{"compound": "BaRh2In9", "space_group": "P6/mmm", "system": "Hg substituting for In (10-fold site), 1 in 18", "method": "HSE06", "energy of substitution [eV]": 0.09}
{"compound": "Ag2HgGeS3Se(010) surface", "space_group": "Cm, No. 8", "system": "7.9-Å-thick slab", "method": "PBEsol", "electron affinity [eV]": 4.58}
{"compound": "In4GaAl2As7", "space_group": "P1", "system": "neutral As vacancy (site 3 of 7), 28-atom cell, from the pure elements", "method": "PBEsol", "defect formation energy [eV]": 3.19}
{"compound": "ordered SnSi1.5Ge0.5C2(010) surface", "space_group": "Imm2, No. 44", "system": "6.9-Å-thick slab", "method": "r2SCAN", "calculated band gap Eg [eV]": 0.00}
{"compound": "Ni9Si2Sb", "space_group": "P4/mmm", "system": "neutral Sb-on-Si antisite, 48-atom cell, from the pure elements", "method": "PBEsol", "defect formation energy [eV]": 1.68}
{"compound": "palmierite-type Sr3V2O8", "system": "titanium-on-strontium substitution (Ti_Sr) (10-fold site), 1 in every 6 substituted", "method": "mBEEF", "remark": "doubtful: it includes the strain energy of another functional's geometry", "energy of substitution [eV]": 3.95}
{"compound": "TiPtNi3Al5", "space_group": "P1", "system": "neutral Ni vacancy (next to 8 Al, 2 Ni and 2 Pt), 30-atom cell, from the pure elements", "method": "vdW-DF-cx", "remark": "doubtful: it includes the strain energy of another functional's geometry", "defect formation energy [eV]": 1.17}
{"compound": "YCo2Si2", "space_group": "I4/mmm, No. 139", "method": "LDA", "remark": "doubtful: it includes the strain energy of another functional's geometry", "formation energy per atom [eV atom⁻¹]": -0.94}